First-principles data

orthorhombic YAs₂O₄Cl (space group Amm2, no. 38); r2SCAN+rVV10; ρ_calc 4.51 g/cm^3; energy above the convex hull of competing phases 94 meV atom⁻¹; energy of cohesion 5.00 eV/atom
trigonal AgHg₂NbF₆ (space group P3̄1m, no. 162); vdW-DF3-opt2; ρ_calc 7.34 g/cm^3; energy above the convex hull of competing phases 9 meV atom⁻¹; density of states at the Fermi level 0.08 per eV per atom
WIrPt (space group Pnma); r2SCAN; ρ_calc 21.18 g/cm^3; energy of cohesion 7.21 eV/atom; density of states at the Fermi level 0.457 per eV per atom
cubic Ba₂BiSnO₆ (space group Fm3̄m, no. 225); r2SCAN; ρ_calc 7.52 g/cm^3; energy above the convex hull of competing phases 30 meV atom⁻¹; energy of cohesion 4.87 eV/atom; density of states at the Fermi level 0.11 per eV per atom
Sr3CaSi2S8 (space group P1); r2SCAN; ρ_calc 3.01 g/cm^3; energy above the convex hull of competing phases 7 meV atom⁻¹; energy of cohesion 4.69 eV/atom
NiAs-type niobium monosulfide; r2SCAN; ρ_calc 6.65 g/cm^3; energy above the convex hull of competing phases 77 meV atom⁻¹; energy of cohesion 5.77 eV/atom; density of states at the Fermi level 0.68 per eV per atom
rhombohedral CaSn₃As₄ (space group R3̄m, no. 166); r2SCAN+rVV10; ρ_calc 6.06 g/cm^3; energy of cohesion 3.50 eV/atom; density of states at the Fermi level 0.18 per eV per atom
trigonal InNb₂CS₂ (space group P3̄m1, no. 164); optB86b-vdW; ρ_calc 5.90 g/cm^3; energy above the convex hull of competing phases 26 meV atom⁻¹; density of states at the Fermi level 0.43 per eV per atom
hexagonal Ba₂CdCl₆ (space group P6̄2m, no. 189); r2SCAN+rVV10; ρ_calc 4.33 g/cm^3; energy above the convex hull of competing phases 78 meV atom⁻¹; energy of cohesion 3.94 eV/atom
rhombohedral CsIrPbH₆ (space group R3m, no. 160); r2SCAN; ρ_calc 6.02 g/cm^3; energy above the convex hull of competing phases 2 meV atom⁻¹; energy of cohesion 2.95 eV/atom
rhombohedral Sr₂PbMoO₆ (space group R3, no. 146); r2SCAN; ρ_calc 6.22 g/cm^3; energy of cohesion 5.36 eV/atom
hexagonal Sr₂CdZn₃ (space group P6̄m2, no. 187); PBEsol; ρ_calc 5.32 g/cm^3; density of states at the Fermi level 0.72 per eV per atom
rhombohedral La₂AlRhO₆ (space group R3̄, no. 148); r2SCAN; ρ_calc 7.17 g/cm^3; energy above the convex hull of competing phases 18 meV atom⁻¹; energy of cohesion 6.38 eV/atom
cubic Na₃OCl (space group Pm3̄m, no. 221); r2SCAN+rVV10; ρ_calc 2.28 g/cm^3; energy above the convex hull of competing phases 10 meV atom⁻¹; energy of cohesion 3.19 eV/atom
rhombohedral HgTi(BO₃)₂ (space group R3̄, no. 148); r2SCAN+D4; ρ_calc 5.87 g/cm^3; energy above the convex hull of competing phases 12 meV atom⁻¹
tetragonal LaN₂ (space group I4/mmm, no. 139); r2SCAN; ρ_calc 6.34 g/cm^3; energy above the convex hull of competing phases 56 meV atom⁻¹; density of states at the Fermi level 0.63 per eV per atom
cubic RbRhH₃ (space group Pm3̄m, no. 221); r2SCAN; ρ_calc 5.68 g/cm^3; energy above the convex hull of competing phases 261 meV atom⁻¹; energy of cohesion 2.70 eV/atom; density of states at the Fermi level 0.18 per eV per atom
cubic Rb₂AuTl (space group Fm3̄m, no. 225); PBEsol; ρ_calc 6.57 g/cm^3; density of states at the Fermi level 1.17 per eV per atom
rhombohedral LiTaS₃ (space group R3c, no. 161); r2SCAN; ρ_calc 4.92 g/cm^3; energy above the convex hull of competing phases 95 meV atom⁻¹; energy of cohesion 4.82 eV/atom
orthorhombic CaPdAs₂ (space group Cmcm, no. 63); r2SCAN+rVV10; ρ_calc 5.66 g/cm^3; energy of cohesion 4.02 eV/atom; density of states at the Fermi level 0.096 per eV per atom
matlockite-type SrBrF (space group P4/nmm); r2SCAN+rVV10; ρ_calc 4.81 g/cm^3; energy above the convex hull of competing phases -76 meV atom⁻¹; energy of cohesion 4.87 eV/atom
ε-titanium monoxide; r2SCAN; ρ_calc 5.17 g/cm^3; energy above the convex hull of competing phases -70 meV atom⁻¹; energy of cohesion 6.57 eV/atom; density of states at the Fermi level 0.09 per eV per atom [observed: TiO (phase not stated): density = 4.93 g/cm³, cohesive energy = 1238.8 kJ/mol (enthalpy of atomisation at 298.15 K)]
tetragonal LiCuI₂ (space group I4̄2d, no. 122); PBEsol; ρ_calc 4.68 g/cm^3
trigonal Cu₃Zr₅Te₁₂ (space group P3̄m1, no. 164); PBEsol; ρ_calc 6.74 g/cm^3; density of states at the Fermi level 0.38 per eV per atom